Formula; Symmetry; System; Method; Electron effective mass [m₀]; measured
orthorhombic CsKPdSe2; Imm2; -; DFT-LDA; 0.65; -
carbon tetrafluoride phase II; -; 1 GPa; DFT-LDA; 1.79; -
monoclinic SiO2 (silica); P21; shear strain of +3% between the [100] and [010] directions; MS0; 0.56; SiO2 (amorphous): electron mass = 0.5 m_e (film, tunnelling effective mass, thermally grown thin oxide, Fowler-Nordheim tunnelling)
monoclinic GeInS3; C2/m; 1 GPa; SOGGA; 0.29; -